rhombohedral LAO, N incorporated on the O sublattice paired with N incorporated on the O sublattice, net charge 0 e by DFT-r2SCAN => net atomic charge from Bader analysis for one Al atom 1.7 Å from the center of the defect 2.49 e, mean Bader charge on 2 La atoms at 2.3 Å from the defect centre 2.08 e, mean Bader charge on 2 O atoms at 2.6 Å from the defect centre -1.54 e, net atomic charge from Bader analysis for one Al atom 2.8 Å from the center of the defect 2.51 e, net atomic charge from Bader analysis for one O atom 2.8 Å from the center of the defect -1.56 e, net atomic charge from Bader analysis for one Al atom 3.1 Å from the center of the defect 2.50 e
monoclinic hafnia, F incorporated on the O sublattice paired with Y incorporated on the Hf sublattice, charge +1, spin 1/2, on the O site with 3 Hf at a mean 2.08 Å, about C1 symmetry, nucleus: O with 2 Hf at 2.13 to 2.15 Å and 1 Y at 2.40 Å, with the most spin by r2SCAN on HSE06 geometries => ¹⁷O quadrupole coupling constant -10.8 MHz, net spin within the atom's Voronoi cell 0.616 electrons
fluorine substituting for oxygen in amorphous indium gallium zinc oxide (In:Ga:Zn = 1:3:2), original O-site coordination: 1 Ga + 3 Zn at 1.89, 1.99, 1.99 and 2.00 Å, respectively by HISS (remark: a learned potential made the glass; not checked against measurements; one site in one model) => Fermi level, counted upwards from the conduction band minimum, at which the ion takes two electrons and parts into a neutral O vacancy and a distant ion (charge +1) 0.28 eV
clean MgO(100) slab, band of the symmetric N-C stretch of CH3 bonded to N (one mode per cell) at the reacting site after the step SiMe3(NMe2) → SiMe3* + NMe2*, computational cell 1.4 nm² in area by rev-vdW-DF2 (remark: not checked against measurements; the product may have lower forms) => out-of-plane IR intensity per cell 8.6 km/mol
single silicon vacancy near the boundary between SiO₂ and (001) Si₀.₅Ge₀.₅ epitaxially strained to Si, 2.2 Å from interface 1 on the Si₀.₅Ge₀.₅ side, at a site with 2 Ge and 2 Si nearest neighbours by HISS (remark: one site in one model; the same calculation in HSE06 missed its lab check) => -1/-2 trap level above the Si₀.₅Ge₀.₅ valence band edge 0.95 eV
gaseous MoFCl2, name: dichlorofluoromolybdenum by binary-encounter-Bethe (BEB) theory on G0W0 levels//ωB97X-D3(BJ) (remark: not checked against measurements) => electron-impact TICS at 70 eV 12.7 Å², electron-impact TICS at 100 eV 12.5 Å², electron-impact TICS at 200 eV 10.0 Å², electron-impact TICS at 500 eV 5.99 Å², electron-impact TICS at 1000 eV 3.65 Å²
amorphous Ga-Zn-O with Ga:Zn = 2:1, Zn atom (bonded to 4 O; to 3 O without the defect; 3.71 Å from the defect) at an O vacancy (charge 0; the missing O was bonded to 2 Ga and 1 Zn; nearest metals Ga at 1.6 Å, Zn at 1.8 Å, Ga at 2.3 Å, Ga at 2.5 Å and Zn at 3.4 Å) by HSE06 on r2SCAN geometries (remark: such values missed their lab check; a learned potential made the glass) => ⁶⁷Zn NMR quadrupolar coupling parameter C_Q 31.2 MHz
Br-substituted m-WO₃(001), initially bare, with 0.9 O per nm² removed and 2 Br added for each, reaction O(surface) + 2 HBr(g) → 2 Br(surface) + H2O(g), periodic surface cell, 1.08 nm² in area by HSE06//r2SCAN+rVV10 (remark: not checked against measurements) => mean energy of reaction for building up this coverage from zero 0.04 eV
amorphous SiO₂ with 4.1 OH/nm², band of the symmetric C-H stretch of CH3 bonded to C (the lower in wavenumber of 2 such; one mode per cell) at the reacting site before the step (O)2Hf(NEtMe)2* + H2O → (O)2Hf(NEtMe)(OH)* + HNEtMe (earlier: Hf(NEtMe)4 binds at O-H and loses NEtMe as HNEtMe, then the grafted group loses NEtMe as HNEtMe to another O-H), computational cell 1.5 nm² in area by rev-vdW-DF2 (remark: not checked against measurements; one small patch, and a learned potential made the glass) => out-of-plane IR intensity per cell 9.8 km/mol
indium gallium zinc oxide (space group R3m, #160), Pb incorporated on the Zn sublattice, ordered structure, +2 charge state by DFT-r2SCAN => off-center displacement of Pb 0.02 angstrom
bare Si₀.₅Ge₀.₅(100) slab with surface dimers buckled in a p(2 × 2) pattern, surface Ge atom (bonded to 3 Si, and to In of the adsorbate; 0.3 Å below the adsorbate-free surface's top heavy atom) beside reacted InMe3 (split into CH3In (on Ge and Si), CH3 (on Ge) and CH3 (on Si)), 0.82 nm⁻² coverage by r2SCAN+rVV10 (remark: one random arrangement of the alloy; other products may be lower) => Ge-Si bond length (min) 2.43 angstrom, d_max(Ge–Si) 2.46 angstrom, Ge–In(ads) bond length 2.70 angstrom
α-quartz germania, Ru diffusing interstitially, path: the lowest for long-range travel along one line, charge +1 by DFT-HSE06 (remark: the supercell may bias an open shell's anisotropy; not checked against measurements) => ∂Em/∂ε_biax in the (001) plane, tensile strain positive -45 meV/%, lowest (signed) strain coefficient of the migration energy among orientations, under uniaxial tension along [100] -46 meV/%, maximum strain derivative of the migration barrier over orientations, uniaxial stress along [100] (tensile strain positive) 1 meV/%
exit-channel complex of the gas-phase TiBr₄ + Ga(CH₃)₃ → Ti(CH₃)Br₃ + Ga(CH₃)₂Br ligand exchange, 2S+1 = 1 by PW6B95-D3(BJ)//ωB97X-D3(BJ) (remark: not checked against measurements) => H(298 K) − ΣH(free reactants, 298 K) -50.4 kJ/mol
amorphous Ga-Zn-O with Ga:Zn = 1:1, O atom (neighbours Ga at 1.84 Å (which has 4 O), Ga at 1.85 Å (4 O), Zn at 1.93 Å (4 O); 3.76 Å from the defect) at an O vacancy (charge +2; the missing O was bonded to 2 Ga and 1 Zn; nearest metals Ga at 1.9 Å, Zn at 2.0 Å, Ga at 2.7 Å, Ga at 3.3 Å and Zn at 3.4 Å), smeared by 1 eV, energy axis anchored to the peak position measured for ZnO by LAK with a full core hole on r2SCAN geometries (remark: not checked against measurements; a learned potential made the glass) => X-ray absorption cross-section σ at O K-edge peak 1 of 3 1.28 Mb, O K-edge absorption cross section at the 2nd of 3 peaks 0.39 Mb, O K-edge absorption cross section at the 3rd of 3 peaks 0.39 Mb
ferroelectric LiTaO3 (space group R3c), interstitial Pd by DFT-r2SCAN (remark: the guest may have taken a host atom's site) => Bader charge on Pd for defect charge state q = +4 1.51 e, Bader charge on Pd for defect charge state q = +3 1.28 e, Bader charge on Pd for defect charge state q = +2 1.05 e, Bader charge on Pd for defect charge state q = +1 0.66 e, Bader charge on Pd for defect charge state q = 0 0.25 e
intermediate in the gas-phase ligand metathesis HfI₄ + Al(C₂H₅)₃ → Hf(C₂H₅)I₃ + Al(C₂H₅)₂I, singlet spin state, old bonds retained alongside the new by r2SCAN-D4//ωB97X-D3(BJ) (remark: not checked against measurements) => H(298 K) − ΣH(free reactants, 298 K) -66.5 kJ/mol
Zr(NMe2)4 adsorbed on Si(111), with one CH3 on each top Si atom, coverage 0.87 per nm², intact by r2SCAN+rVV10 (remark: not checked against measurements) => adsorption energy E_ads (negative = exothermic) -0.59 eV
clean Ni(111), ordered monolayer of the alkyne C8H6 (R-C≡CH → RCC* + ½ H2, R = phenyl), coverage 4.81 molecules nm⁻², 2 per surface cell by optB88-vdW on rev-vdW-DF2 geometries (remark: not checked against measurements; noisy by about 0.05 eV) => φ (uncoated substrate) 5.38 eV
first reaction intermediate in the aqueous-phase scission of the Si–Ge linkage of Si(GeH₃)(OH)₂–GeH₃ (modelling SiGe) by F⁻, no further explicit waters, etchant at 1 mol/L, associative path; at this point: adduct by ωB97M-V/SMD//B3LYP-D4 => bond order (Wiberg) of the Si–Ge linkage to the departing fragment 0.82, central Si atomic charge (IAO) 1.35 e, IAO partial charge of the leaving germanium atom 0.08 e, Si–F Wiberg index for the newly created bond 0.43
amorphous In-Ga-Zn oxide (In:Ga:Zn = 2:1:2), Ga atom (bonded to 4 O; 3.29 Å from the defect) at an O vacancy (charge +2; the missing O was bonded to 1 In, 1 Ga and 1 Zn; nearest metals Ga at 1.9 Å, Zn at 2.0 Å, In at 2.6 Å, Ga at 3.3 Å and Ga at 3.3 Å) by DFT-r2SCAN (remark: such values missed their lab check; a learned potential made the glass; includes a lasting rearrangement of the glass) => NQCC C_Q for Ga-71 17.1 MHz, asymmetry ηQ of the quadrupole coupling tensor 0.47
bulk diffusion of Mn in Cu by r2SCAN+rVV10 (remark: the same calculation in r2SCAN missed its lab check) => Em of the substitutional Mn–Cu vacancy pair 0.78 eV
V_Al near the SiO₂/Al₀.₂₅Ga₀.₇₅N interface on the polar faces of Al₀.₂₅Ga₀.₇₅N, 3.9 Å into Al₀.₂₅Ga₀.₇₅N from interface 2, N-face Al₀.₂₅Ga₀.₇₅N (0001̄) / SiO₂, 4-fold N coordination by DFT-r2SCAN (remark: one site in one model; a metastable level in HSE06; the same calculation in HSE06 missed its lab check) => 0/-1 trap level above the Al₀.₂₅Ga₀.₇₅N valence band edge 1.27 eV
W(110) surface carrying 1.2 adsorbed iodine atoms per nm², with no termination before adsorption, periodic surface cell, 0.85 nm² in area by r2SCAN+rVV10 (remark: from a provisional projection) => initial-state average ICOHP of the back bonds to W left unbroken, for surface W that gains 1 added I neighbours -2.60 eV, mean ICOHP of the intact W–W back bonds after modification, for surface W bonded to 1 added I -2.46 eV
Cl₂ over fluorinated c-Y₂O₃(111) (bixbyite, 3.1 F_br per nm²), coverage 0.52 per nm², reacted: split into Cl (on Y) and Cl (on O), 1 Cl-Cl bond opened by rev-vdW-DF2//r2SCAN+rVV10 (remark: not checked against measurements; other products may be lower) => reactive adsorption energy from the gas (negative if exothermic) -1.86 eV
amorphous In-Ga-Zn oxide (In:Ga:Zn = 2:1:3), In atom (bonded to 5 O; 3.75 Å from the defect) at an O vacancy (charge 0; the missing O was bonded to 1 In and 3 Zn; nearest metals In at 1.4 Å, Zn at 1.9 Å, Zn at 2.0 Å, Zn at 2.2 Å and Zn at 3.2 Å) by DFT-r2SCAN (remark: not checked against measurements; a learned potential made the glass; with the core hole its sign may differ) => In 1s BE shift (initial state only) vs. mean In BE of the defect-free film 0.15 eV, In 1s binding energy shift without final-state effects, relative to the same atom in the absence of the defect -0.07 eV
amorphous In-Zn-O with In:Zn = 1:1, O atom (bonded to 4 In; 2.47 Å from the defect) at interstitial H (charge +1; as a hydroxyl; nearest metals Zn at 2.2 Å, In at 2.6 Å, In at 2.7 Å, In at 2.7 Å and In at 2.9 Å) by DFT-r2SCAN (remark: not checked against measurements; a learned potential made the glass; without the cell's charged background, about 0.2 eV higher per unit of positive charge; with the core hole its sign may differ) => O 1s BE shift (initial state only) vs. mean O BE of the defect-free film 0.27 eV, O 1s binding energy shift without final-state effects, relative to the same atom in the absence of the defect -0.05 eV
hydroxylated bixbyite In2O3(111), with 3.4 bridging OH per nm², surface In atom (bonded to 5 O; 1.5 Å below the adsorbate-free surface's top heavy atom) beside the adsorbed product of the step O-ZnEt* + H2O → O-Zn(OH)* + C2H6 (earlier: ZnEt2 binds at O-H and loses Et as C2H6), coverage 0.56 per nm² by HSE06 ΔSCF on r2SCAN+rVV10 geometries (remark: its lab check passed, but had no case like this; the product may have lower forms) => indium 3d5/2 core-electron binding energy shift (ΔCEBE) from the same level in the substrate 0.57 eV
free-standing (1̄11) slab of monoclinic (P21/c) HfO₂ with 6 cation layers, 2 H₂O per face per 44 Å² cell, with 2 Al substituting Hf and 1 O vacancy in the same cell, dopants in the central layers by r2SCAN+rVV10 (remark: not checked against measurements; sensitive to the arrangement of H; the k-mesh can miss a band edge) => E_vac − E_VBM at the surface with the higher E_vac 6.45 eV, E_vac − E_VBM at the surface with the lower E_vac 6.42 eV, electron affinity (EA) at the higher-vacuum-level face 1.96 eV, depth of the conduction band minimum below the lower of the two surface vacuum levels 1.92 eV, calculated band gap (counting any surface states) 4.50 eV
amorphous indium gallium zinc oxide with an atomic ratio of In:Ga:Zn = 3:1:1, O atom (bonded to 2 Ga and 1 Zn; 2.88 Å from the defect) at an O vacancy holding one H (charge -1; as H on metal; the missing O was bonded to 2 In and 2 Zn; nearest metals Zn at 1.7 Å, Zn at 1.9 Å, In at 2.4 Å, Zn at 2.5 Å and Ga at 3.2 Å) by DFT-r2SCAN (remark: not checked against measurements; a learned potential made the glass; it may ionize in a larger cell; metals trap two of the electrons, and in HSE06 such forms are almost never as stable as charge +1; includes a lasting rearrangement of the glass; without the cell's charged background, about 0.2 eV higher per unit of positive charge; with the core hole its sign may differ) => O 1s BE shift (initial state only) vs. mean O BE of the defect-free film 0.14 eV, O 1s binding energy shift without final-state effects, relative to the same atom in the absence of the defect -0.02 eV
Ru(0001), with a quarter layer of O in hcp hollows (2×2), band of the W-F stretch of F bonded to W (one mode per cell) at the reacting site after the step WF6 → WF5* + F*, 1.0 nm² cell by rev-vdW-DF2 (remark: such values missed their lab check in r2SCAN+rVV10; the product may have lower forms) => wave number (harmonic) 637 cm⁻¹
the gas-phase ligand exchange TiCpCl3 + AlH3 → TiHCl3 + AlH2Cp by ωB97M-V//ωB97X-D3(BJ) (remark: not checked against measurements) => enthalpy of reaction at 298 K 104.2 kJ/mol, reaction Gibbs energy ΔrG at 100 °C and 1 bar 93.6 kJ/mol, reaction Gibbs energy ΔrG at 200 °C and 1 bar 90.9 kJ/mol, reaction Gibbs energy ΔrG at 300 °C and 1 bar 88.2 kJ/mol, reaction Gibbs energy ΔrG at 400 °C and 1 bar 85.5 kJ/mol
Sr substituting for Hf in a stack of monoclinic HfO₂(010) sandwiched between Mo(110) electrodes with 5.6 extra O atoms/nm², 2.9 Å from the outermost electrode plane at interface 1, site bonded to 7 O, 9.4×10¹³ cm⁻² by DFT-PBEsol (remark: one site in one model; not checked against measurements) => E_f(EF = electrode Fermi level) vs. fcc Sr and hcp Hf 1.45 eV